{"compound": "PdPtNi2GeSi", "space_group": "P4mm", "system": "-0.8% uniaxial strain along [110]", "method": "r2SCAN", "minimum optical phonon frequency ω_min at the Γ point (imaginary modes negative) [cm^-1]": 90.46}
{"compound": "CdSnSiO5", "space_group": "#15", "method": "r2SCAN+D3(BJ)-ATM", "minimum optical phonon frequency ω_min at the Γ point (imaginary modes negative) [cm^-1]": 15.98, "mean electronic dielectric constant ε_∞": 3.481, "mean long-wavelength refractive index": 1.866}
{"compound": "Al3Ni2", "space_group": "Immm", "method": "r2SCAN", "minimum optical phonon frequency ω_min at the Γ point (imaginary modes negative) [cm^-1]": 94.04}
{"compound": "Al5As2Sb3", "space_group": "R3m", "method": "PBEsol", "minimum optical phonon frequency ω_min at the Γ point (imaginary modes negative) [cm^-1]": 38.23}
{"compound": "Fe6Ga2C (iron gallium carbide)", "space_group": "#123", "method": "r2SCAN", "minimum optical phonon frequency ω_min at the Γ point (imaginary modes negative) [cm^-1]": 123.1}
{"compound": "In2HfN3", "space_group": "P-3m1", "method": "PBEsol", "minimum optical phonon frequency ω_min at the Γ point (imaginary modes negative) [cm^-1]": 67.32}
{"compound": "In3Al2PAs4", "space_group": "#160", "method": "PET-MAD-S 1.6 (machine-learned potential)", "minimum optical phonon frequency ω_min at the Γ point (imaginary modes negative) [cm^-1]": 35.24, "isotropic average of the lattice thermal conductivity tensor at 300 K [W m-1 K-1]": 20.32, "lattice thermal conductivity perpendicular to the c axis at 300 K [W m-1 K-1]": 24.27, "lattice thermal conductivity κ_L along c at 300 K [W m-1 K-1]": 12.43, "directionally averaged lattice thermal conductivity at 300 K without isotope scattering [W m-1 K-1]": 20.35}
{"compound": "CaYPS", "space_group": "#160", "method": "PBEsol", "minimum optical phonon frequency ω_min at the Γ point (imaginary modes negative) [cm^-1]": 147.3, "isotropic average of the lattice thermal conductivity tensor at 300 K [W m-1 K-1]": 10.74, "lattice thermal conductivity perpendicular to the c axis at 300 K [W m-1 K-1]": 12.25, "lattice thermal conductivity κ_L along c at 300 K [W m-1 K-1]": 7.709, "directionally averaged lattice thermal conductivity at 300 K without isotope scattering [W m-1 K-1]": 11.07}
{"compound": "ScRu2P2", "space_group": "I4/mmm", "method": "PBEsol", "minimum optical phonon frequency ω_min at the Γ point (imaginary modes negative) [cm^-1]": 117.8}
{"compound": "intermetallic ZnRhIn2", "space_group": "#123", "method": "SevenNet-0 (machine-learned potential)", "minimum optical phonon frequency ω_min at the Γ point (imaginary modes negative) [cm^-1]": -48.83}
{"compound": "Hg2Zn4S3Se3", "space_group": "#156", "system": "+2% uniaxial strain along [0001]", "method": "Stillinger-Weber (force field)", "minimum optical phonon frequency ω_min at the Γ point (imaginary modes negative) [cm^-1]": 29.38}
{"compound": "Ti6PdCd", "space_group": "Pm-3", "method": "PBEsol", "minimum optical phonon frequency ω_min at the Γ point (imaginary modes negative) [cm^-1]": 123.1, "electron-phonon coupling strength λ": 0.548, "electron MFP at 300 K [nm]": 2.216}
{"compound": "ordered PbSe0.5Te0.5", "space_group": "#25", "method": "PBEsol", "minimum optical phonon frequency ω_min at the Γ point (imaginary modes negative) [cm^-1]": -25.97}
{"compound": "Mn2AlGe (manganese aluminum germanide)", "space_group": "#107", "method": "PBEsol", "minimum optical phonon frequency ω_min at the Γ point (imaginary modes negative) [cm^-1]": 113.9}
{"compound": "intermetallic Ti2RhZn", "space_group": "#225", "method": "HSE06", "minimum optical phonon frequency ω_min at the Γ point (imaginary modes negative) [cm^-1]": 95.08}
{"compound": "SrTlAlTeSe3", "space_group": "#39", "method": "PET-OMAD-S (machine-learned potential)", "minimum optical phonon frequency ω_min at the Γ point (imaginary modes negative) [cm^-1]": 32.45}
{"compound": "Zr2PdSb3", "space_group": "P-4m2", "method": "MACE-MPA-0 (machine-learned potential)", "minimum optical phonon frequency ω_min at the Γ point (imaginary modes negative) [cm^-1]": 33.53}
{"compound": "SrCaY2Au4Zn4", "space_group": "#12", "system": "+1.2% biaxial strain in the (001) plane", "method": "MACE-MPA-0 (machine-learned potential)", "minimum optical phonon frequency ω_min at the Γ point (imaginary modes negative) [cm^-1]": 39.95}
{"compound": "Nb2MoRu4Cu", "space_group": "P4/mmm", "method": "MACE-MPA-0 (machine-learned potential)", "remark": "doubtful: it relaxed to a cell whose proportions differ from the given one's by over 8%", "minimum optical phonon frequency ω_min at the Γ point (imaginary modes negative) [cm^-1]": 92.47}
{"compound": "RbK3Na2As2 (rubidium potassium sodium arsenide)", "space_group": "#156", "system": "-3% uniaxial strain along [11-20]", "method": "HSE06", "minimum optical phonon frequency ω_min at the Γ point (imaginary modes negative) [cm^-1]": 49.40}
{"compound": "BaCa3Te4", "space_group": "P4/mmm", "method": "PBEsol", "minimum optical phonon frequency ω_min at the Γ point (imaginary modes negative) [cm^-1]": 33.36, "mean electronic dielectric constant ε_∞": 6.751, "mean long-wavelength refractive index": 2.598}
{"compound": "HfNb2MoO6 (hafnium niobium molybdenum oxide)", "space_group": "#146", "system": "on the lattice of HfV2MoO6", "method": "PET-OMat-S (machine-learned potential)", "minimum optical phonon frequency ω_min at the Γ point (imaginary modes negative) [cm^-1]": 88.48}
{"compound": "SiSn", "space_group": "Cm", "system": "at 6 GPa", "method": "GFN1-xTB (tight binding)", "remark": "doubtful: this method may have relaxed the cell to another structure than the given one", "minimum optical phonon frequency ω_min at the Γ point (imaginary modes negative) [cm^-1]": -32.83}
{"compound": "PbGeTe4", "space_group": "#97", "method": "LDA", "minimum optical phonon frequency ω_min at the Γ point (imaginary modes negative) [cm^-1]": -90.85}
{"compound": "Rh3In4", "space_group": "Cmmm", "method": "PBEsol", "minimum optical phonon frequency ω_min at the Γ point (imaginary modes negative) [cm^-1]": 73.01, "electron-phonon coupling strength λ": 0.283, "electron MFP at 300 K [nm]": 11.54}
{"compound": "PdRu7Si4 (palladium ruthenium silicide)", "space_group": "#121", "method": "r2SCAN", "minimum optical phonon frequency ω_min at the Γ point (imaginary modes negative) [cm^-1]": 118.9}
{"compound": "ordered Zn0.5Hg0.5S", "space_group": "#31", "system": "-1.5% biaxial strain in the (001) plane", "method": "PET-OMAD-S (machine-learned potential)", "minimum optical phonon frequency ω_min at the Γ point (imaginary modes negative) [cm^-1]": 18.36}
{"compound": "YZn3Ni2", "space_group": "Cmmm", "method": "HSE06", "minimum optical phonon frequency ω_min at the Γ point (imaginary modes negative) [cm^-1]": -48.35}
{"compound": "CsRbNa2S2 (cesium rubidium sodium sulfide)", "space_group": "#99", "method": "PET-MAD-S 1.6 (machine-learned potential)", "minimum optical phonon frequency ω_min at the Γ point (imaginary modes negative) [cm^-1]": 60.02, "isotropic average of the lattice thermal conductivity tensor at 300 K [W m-1 K-1]": 1.393, "lattice thermal conductivity perpendicular to the c axis at 300 K [W m-1 K-1]": 1.605, "lattice thermal conductivity κ_L along c at 300 K [W m-1 K-1]": 0.968, "directionally averaged lattice thermal conductivity at 300 K without isotope scattering [W m-1 K-1]": 1.395}
{"compound": "ordered Sn0.5Ge0.125Si0.375", "space_group": "#160", "method": "PBEsol", "minimum optical phonon frequency ω_min at the Γ point (imaginary modes negative) [cm^-1]": 26.93}
{"compound": "InGa2P3 (indium gallium phosphide)", "space_group": "#119", "system": "-2.4% biaxial strain in the (001) plane", "method": "r2SCAN", "minimum optical phonon frequency ω_min at the Γ point (imaginary modes negative) [cm^-1]": 74.48, "isotropic average of the lattice thermal conductivity tensor at 300 K [W m-1 K-1]": 52.04, "lattice thermal conductivity perpendicular to the c axis at 300 K [W m-1 K-1]": 58.30, "directionally averaged lattice thermal conductivity at 300 K without isotope scattering [W m-1 K-1]": 54.57}
{"compound": "ZrNb3C2P2", "space_group": "#156", "system": "on the lattice of TiNb3C2P2", "method": "PBEsol", "minimum optical phonon frequency ω_min at the Γ point (imaginary modes negative) [cm^-1]": 138.5}